DFT results

DFT-PBEsol gives the C_N defect in GaAlNP [Pmc21] (site fraction 1/8) a substitution energy of 2.62 eV.
PET-OMat-S (machine-learned potential) gives the W_Si defect in C54 titanium disilicide (site fraction 1/24) a substitution energy of 1.71 eV.
DFT-r2SCAN predicts that the Te_Se defect (site 1 of 2) in ordered PbS0.625Se0.375 [P2/m] (site fraction 1/6) has a substitution energy of 0.60 eV.
DFT-HSE06 gives the Si_Pb defect in alpha-lead dioxide (site fraction 1/8) (remark: doubtful: it includes the strain energy of another functional's geometry) a substitution energy of -4.33 eV.
DFT-PBEsol gives the Nb_Cu defect (site 2 of 2) in famatinite-type Cu3AsSe4 (site fraction 1/15) a substitution energy of -0.44 eV.
DFT-r2SCAN gives the Pb_Pd defect in PdTe5 [P2/m] (site fraction 1/4) a substitution energy of 0.86 eV.
DFT-r2SCAN gives the Bi_Sn defect (site 2 of 2) in Sr9Sn3O2 [P-3m1] (site fraction 1/6) a substitution energy of -0.10 eV.
PET-OMat-S (machine-learned potential) gives Nb substituting for Pt (site 5 of 5) in Pt5Se9Te [P1] (1 in 10) (remark: doubtful: it includes the strain energy of another functional's geometry) a substitution energy of -0.10 eV.